First-principles data

vdW-DF-C09 predicts that NiIrMo (space group P2_1/m, No. 11) has a density of states within about 0.2 eV of the Fermi energy of 0.756 states/eV per atom. HSE06 gives IrOs5 (space group Amm2, No. 38) a density of states within about 0.2 eV of the Fermi energy of 0.468 states/eV per atom. WC gives NiBiO3 (space group R-3c, No. 167) a density of states within about 0.2 eV of the Fermi energy of 0.425 states/eV per atom. HSE06 gives Al5PtMoNb (space group Pmm2, No. 25) a density of states within about 0.2 eV of the Fermi energy of 0.307 states/eV per atom. r2SCAN predicts that Eu4Sb2O (space group I4/mmm, No. 139) (+2.4% biaxial strain in the (001) plane) (remark: doubtful: the average over energy may be far from the value at the Fermi level itself, and can even change the other way) has a density of states within about 0.2 eV of the Fermi energy of 0.364 states/eV per atom. PBEsol gives Cd3In (space group Pm-3m) a density of states within about 0.2 eV of the Fermi energy of 0.336 states/eV per atom and an average band velocity magnitude at E_F of 14.40 10⁵ m/s. PBEsol predicts that EuAu (space group Cmcm) (+1.6% biaxial strain in the (001) plane, other dimensions held) has a density of states within about 0.2 eV of the Fermi energy of 2.328 states/eV per atom, an average band velocity magnitude at E_F of 1.408 10⁵ m/s, a spin polarization near E_F of 75.79 %, a maximum atom-resolved spin moment of 6.583 Bohr magnetons, an energy relative to the unstrained structure of 3.806 meV atom⁻¹ and an average in-plane normal stress (+ tensile, − compressive) of 1.773 GPa. WC gives Co2BaSi (space group Pmmn, No. 59) a density of states within about 0.2 eV of the Fermi energy of 1.042 states/eV per atom, a spin polarization near E_F of -36.98 % and a maximum atom-resolved spin moment of 1.199 Bohr magnetons. HSE06 gives Ir2Pt (space group P-3m1) a density of states within about 0.2 eV of the Fermi energy of 0.801 states/eV per atom and an average band velocity magnitude at E_F of 6.655 10⁵ m/s. PBEsol predicts that ordered Ge0.8Si0.2C (space group Cm, No. 8) (+1% uniaxial strain along [010]) (remark: doubtful) has a density of states within about 0.2 eV of the Fermi energy of 0.123 states/eV per atom. LDA (VWN) gives CuTiSc2 (space group P4/mmm, No. 123) (-0.5% uniaxial strain along [001]) a density of states within about 0.2 eV of the Fermi energy of 1.180 states/eV per atom and an average band velocity magnitude at E_F of 2.389 10⁵ m/s. PBEsol gives PtCo2TiSi5 (space group P3m1, No. 156) (on the lattice of TiCo2NiSi5) a density of states within about 0.2 eV of the Fermi energy of 0.399 states/eV per atom. r2SCAN predicts that Mg2Ti4CN (space group P-3m1) (-3% uniaxial strain along [0001], other dimensions held) has a density of states within about 0.2 eV of the Fermi energy of 0.589 states/eV per atom, an energy relative to the unstrained structure of 9.716 meV atom⁻¹ and an axial stress under uniaxial loading (tensile positive) of -6.922 GPa. PBEsol gives AuFe4Mo (space group F-43m, No. 216) (-1% biaxial strain in the (001) plane) (remark: doubtful) a density of states within about 0.2 eV of the Fermi energy of 0.875 states/eV per atom, a spin polarization near E_F of -17.51 %, a maximum atom-resolved spin moment of 1.703 Bohr magnetons, an energy relative to the unstrained structure of 3.012 meV atom⁻¹ and an average in-plane normal stress (+ tensile, − compressive) of -3.821 GPa. mBEEF predicts that Pt2GeSi (space group P4/nmm) has a density of states within about 0.2 eV of the Fermi energy of 0.172 states/eV per atom. LDA gives Ti3VN4 (space group Cmmm) (-0.75% biaxial strain in the (001) plane) a density of states within about 0.2 eV of the Fermi energy of 0.481 states/eV per atom. LDA predicts that ScZr5 (space group Cm) has a density of states within about 0.2 eV of the Fermi energy of 0.833 states/eV per atom. TASK predicts that Zn4NbTi (space group F-43m, No. 216) has a density of states within about 0.2 eV of the Fermi energy of 0.914 states/eV per atom. PBEsol gives CuNiCo (space group P3m1, No. 156) (at 12 GPa) a density of states within about 0.2 eV of the Fermi energy of 0.994 states/eV per atom, an average band velocity magnitude at E_F of 3.136 10⁵ m/s, a spin polarization near E_F of -65.13 %, a maximum atom-resolved spin moment of 1.502 Bohr magnetons, a magnetocrystalline anisotropy per atom (positive favours an easy axis over an easy plane) of 0.034 meV atom⁻¹ and a K_u of 0.541 MJ/m³. r2SCAN gives Zn2AgLaSi (space group Imm2, No. 44) a density of states within about 0.2 eV of the Fermi energy of 0.353 states/eV per atom. mBEEF gives PdPtFe6 (space group Fm-3m, No. 225) (+1.5% uniaxial strain along [001]) a density of states within about 0.2 eV of the Fermi energy of 0.989 states/eV per atom, a spin polarization near E_F of -70.34 %, a maximum atom-resolved spin moment of 3.027 Bohr magnetons, an energy relative to the unstrained structure of -0.807 meV atom⁻¹ and an axial stress under uniaxial loading (tensile positive) of -1.368 GPa. PBEsol predicts that SnGaFe4Os2 (space group Amm2, No. 38) (-1.2% biaxial strain in the (010) plane) has a density of states within about 0.2 eV of the Fermi energy of 0.953 states/eV per atom, a spin polarization near E_F of -19.89 %, a maximum atom-resolved spin moment of 2.161 Bohr magnetons, an energy relative to the unstrained structure of 4.065 meV atom⁻¹ and an average in-plane normal stress (+ tensile, − compressive) of -3.833 GPa. rMS-RPBEl predicts that Ni6PtGe (space group P-6m2, No. 187) (no spin) has a density of states within about 0.2 eV of the Fermi energy of 1.716 states/eV per atom. HSE06 gives Ga4CuIr3La2 (space group P-4m2, No. 115) (-1% biaxial strain in the (110) plane) a density of states within about 0.2 eV of the Fermi energy of 0.589 states/eV per atom and an average in-plane normal stress (+ tensile, − compressive) of -0.343 GPa.